Computed values

K2Pb2O3 (potassium lead oxide) [No. 199] by r²SCAN -> ΔE(VB1–VB2) 1.43 eV
intermetallic La8RuAu2 [No. 12] by r²SCAN -> unscreened plasma frequency 2.35 eV, √⟨v_F²⟩ 2.66 ×10⁵ m/s, ρλ 26.0 ×10⁻¹⁶ Ω m², min. plasma freq. 1.83 eV, max. plasma freq. 2.61 eV, product of resistivity and electron mean free path along the most favourable axis 20.6 ×10⁻¹⁶ Ω m²
intermetallic YAg2Sn [No. 59] by r²SCAN -> unscreened plasma frequency 3.62 eV, √⟨v_F²⟩ 5.36 ×10⁵ m/s, ρλ 21.3 ×10⁻¹⁶ Ω m², min. plasma freq. 2.95 eV, max. plasma freq. 4.22 eV, product of resistivity and electron mean free path along the most favourable axis 17.6 ×10⁻¹⁶ Ω m²
BaCu2HfSe4 (barium copper hafnium selenide) [No. 23] by r2SCAN+rVV10 -> electron effective mass along the a axis 0.47 m_e, electron effective mass along the c axis 0.57 m_e, b-axis electron effective mass 0.81 m_e
K2CdZrO4 (potassium cadmium zirconium oxide) [No. 10] by r2SCAN with spin–orbit coupling -> r²SCAN energy gap with spin-orbit interaction 3.03 eV
Zn2Al2Sn [I4/mmm] by r²SCAN -> reflectance trough wavelength 740 nm, reflectivity at the dip 76 %
intermetallic La3In3Al [No. 12] by r²SCAN -> magnetization 0.070 T, spin polarization at the Fermi level 51 %
C14H14MnN2O5S2 [C2/c] by r2SCAN+rVV10 -> Bader partial charge averaged over N sites -1.36 e, Bader partial charge averaged over H sites 0.17 e, Bader partial charge averaged over Mn sites 1.55 e, Bader partial charge averaged over C sites 0.34 e, Bader partial charge averaged over O sites -1.28 e, Bader partial charge averaged over S sites 0.19 e
LiTl2AgS4 (lithium thallium silver sulfide) [No. 82] by r2SCAN+rVV10 -> Bader partial charge averaged over Li sites 0.88 e, Bader partial charge averaged over Tl sites 0.95 e, Bader partial charge averaged over Ag sites 0.42 e, Bader partial charge averaged over S sites -0.80 e
Rb2KAlH6 [Fm-3m] by r²SCAN -> maximum hydrogen nuclear quadrupole resonance (NQR) frequency 0.033 MHz
Ca2Ni12P7 (calcium nickel phosphide) [No. 174] by r²SCAN -> 400–700 nm absorption cross section per volume of a sphere in water in the small-particle limit 21 μm²/μm³, 700–1350 nm absorption cross section per volume of a sphere in water in the small-particle limit 6.3 μm²/μm³
NaCr5S8 (sodium chromium sulfide) [No. 8] by r²SCAN -> Curie temperature TC 114 K, magnetic transition temperature (MFA) 195 K, Curie-Weiss temperature θCW -47 K, magnon band width 56 meV, stiffness constant D in the magnon dispersion E = Dq² 248 meV Å², exchange stiffness 1.2 pJ/m
intermetallic Ta2Fe3Sn [No. 194] by r²SCAN -> Ta 5d contribution to N(EF) in states per eV per Ta atom 0.96, Fe 3d contribution to N(EF) in states per eV per Fe atom 0.62, Sn 5s contribution to N(EF) in states per eV per Sn atom 0.009, Sn 5p contribution to N(EF) in states per eV per Sn atom 0.13
intermetallic NiAg2Zn3 [No. 65] by r²SCAN -> hyperbolic bandwidth 0.00 eV, interband ε2 averaged over 800–2500 nm 15
intermetallic Sc2RhAl8 [No. 123] by r²SCAN -> EFG tensor eigenvalue Vzz for Sc -0.29 ×10²¹ V/m², electric field gradient asymmetry η at the scandium nucleus 0.00, absolute value of the nuclear quadrupole coupling constant of scandium 1.54 MHz, maximum scandium nuclear quadrupole resonance (NQR) frequency 0.330 MHz
C11H12FIN4O3 [P1] by r2SCAN+rVV10 -> 24 component of the elastic stiffness tensor in Voigt notation -2.5 GPa, 25 component of the elastic stiffness tensor in Voigt notation -1.8 GPa, 26 component of the elastic stiffness tensor in Voigt notation 2.1 GPa, 34 component of the elastic stiffness tensor in Voigt notation -1.0 GPa, 35 component of the elastic stiffness tensor in Voigt notation 11.9 GPa, 36 component of the elastic stiffness tensor in Voigt notation 2.5 GPa
Bi2Cu2O2SeS [No. 99] by r2SCAN shifted to the HSE06 gap with spin–orbit coupling -> refractive index for 589 nm light polarised normal to the c axis 3.76, refractive index nc at 589 nm 3.94
ordered Rb0.5K0.5O2 [No. 12] by r²SCAN -> magnetization M 0.3 μB/atom
SrGa2As2O7 [No. 155] by r²SCAN -> ab-plane effective electron mass 1.1 m_e
C12H16Br2CuN2O3 [No. 2] by r2SCAN+rVV10 -> EFG tensor eigenvalue Vzz for Cu -12.3 ×10²¹ V/m², electric field gradient asymmetry η at the copper nucleus 0.36, absolute value of the nuclear quadrupole coupling constant of copper 65.2 MHz, maximum copper nuclear quadrupole resonance (NQR) frequency 33.3 MHz
CaAlC [R-3m] by r2SCAN+rVV10 -> Ca 3d contribution to N(EF) in states per eV per Ca atom 0.47, Al 3p contribution to N(EF) in states per eV per Al atom 0.083, C 2p contribution to N(EF) in states per eV per C atom 0.033
CaThN2 (calcium thorium nitride) [No. 141] by HSE06 -> calculated lowest direct bandgap 1.93 eV, calculated SOC-corrected band gap 1.55 eV, calculated smallest direct gap including spin–orbit coupling (SOC) 1.61 eV
Cd2GeS4 [No. 121] by r2SCAN+rVV10 -> mh* (ab plane) 1.2 m_e, m*h,∥c 0.83 m_e
CsBiCrCl6 (cesium bismuth chromium chloride) [No. 5] by r2SCAN+U+rVV10 -> shortest Cr–Cl distance 2.40 angstrom, shortest Bi–Cl distance 2.64 angstrom, shortest Cs–Cl distance 3.41 angstrom